Calculated properties

Crystal & Theory & E_v(film) - E_v(substrate) [eV] & E_c(film) - E_c(substrate) [eV] \\
\hline
orthorhombic Rb2S3(010)/cubic Si(100) heterostructure, lattice match 3 & r2SCAN+rVV10 with HSE06 band edges & -0.385 & 0.894 \\
cubic SrTiO3(100)/cubic CdSe(100) heterostructure & r2SCAN+rVV10 with HSE06 band edges & -0.696 & 1.25 \\
antiperovskite Na3OCl(100)/rhombohedral NaScO2(10-14) heterostructure & r2SCAN+rVV10 with HSE06 band edges & 0.160 & -1.97 \\
tetragonal Cu2ZnGeSe4(001)/cubic ZnSe(100) heterostructure & r2SCAN+rVV10 with HSE06 band edges & 0.0562 & -1.49 \\
Cm InGa3N4(010) [wurtzite (11-20)] on Pm-3m SrTiO3(100) & r2SCAN+rVV10 with HSE06 band edges & 1.19 & 0.0426 \\
cubic Cs2PtCl6(100)/monoclinic BiVO4(010) heterostructure & r2SCAN+rVV10 with HSE06 band edges & 1.22 & 1.24 \\
trigonal Ge2Sb2Te5(0001)/SiC(110) [F-43m] heterostructure & r2SCAN+rVV10 with HSE06 band edges & 1.31 & -0.585 \\
spinel ZnCr2O4(100)/cubic GaAs(100) heterostructure & r2SCAN+rVV10 with HSE06 band edges & -2.34 & 0.606 \\
orthorhombic Ca3GeO(121)/cubic Si(110) heterostructure, lattice match 2 & r2SCAN+rVV10 with HSE06 band edges & 0.781 & 0.275 \\
cubic CsF(110)/cubic CdSe(110) heterostructure, lattice match 3 & r2SCAN+rVV10 with HSE06 band edges & -3.09 & 2.87 \\
zinc-blende BeTe(110)/cubic BP(110) heterostructure & r2SCAN+rVV10 with HSE06 band edges & -0.308 & 0.126 \\
α-Ge3N4(10-10)/cubic KMgF3(100) heterostructure & r2SCAN+rVV10 with HSE06 band edges & 3.82 & -2.16 \\
R-3 SbI3(10-11) on R-3c IrF3(10-14) & r2SCAN+rVV10 with HSE06 band edges & -0.337 & -1.38 \\
monoclinic YTaO4(010)/TiO2(100) [P4_2/mnm] heterostructure & r2SCAN+rVV10 with HSE06 band edges & -0.639 & 1.62 \\
trigonal Si3N4(10-10)/cubic KTaO3(110) heterostructure & r2SCAN+rVV10 with HSE06 band edges & 2.22 & 4.93 \\
tetragonal ScPO4(110)/monoclinic Nb2O5(100) heterostructure & r2SCAN+rVV10 with HSE06 band edges & -0.0881 & 2.51 \\